First-principles data

antipolar orthorhombic (Pbca) Hf0.5Zr0.5O2 doped with 6.25 cat.% Al, charge-compensated by oxygen vacancies on 1.56% of the O sites, lattice-matched to the polar phase's (111) plane under +3% biaxial strain, own minimum-energy orientation, cation disorder from a single Hf15Zr15Al2O63 SQS / r2SCAN+rVV10 / effective number of nearest neighbors of O 3.3 / average bond length of O 2.131 Å
vacancy-compensated Zn-doped Hf0.5Zr0.5O2 (monoclinic, P21/c) with 3.12% Zn on cation sites and 1.56% vacancies on O sites, lattice-matched to the polar phase's (111) plane under -2% biaxial strain, own minimum-energy orientation, cation disorder from a single Zr16Hf15ZnO63 SQS / r2SCAN+rVV10 (remark: the monoclinic phase is strongly distorted) / effective number of nearest neighbors of O 3.3 / average bond length of O 2.119 Å